First-principles data

Within RPA@PBEsol, CoZn in Pm-3m (remark: doubtful: it includes the strain energy of another functional's geometry) is found to have a ΔEf of 0.04 eV per atom.